alpha-Hf | DFT-r2SCAN (remark: −0.09 eV and +0.14 eV on other faces) | difference in adsorption energies (N minus O) at the r²SCAN level: 0.581 eV